transition-state theory on ωB97M-V//PBE0-D3(BJ) gives the gas-phase reaction HfCl3(NEtMe) → HfCl3(NHMe) + C2H4 (remark: not checked against measurements) a log10 of the high-pressure rate constant in s⁻¹ (200 °C) of -23.3, a log10 of the high-pressure rate constant in s⁻¹ (300 °C) of -16.9 and a log10 of the high-pressure rate constant in s⁻¹ (400 °C) of -12.4.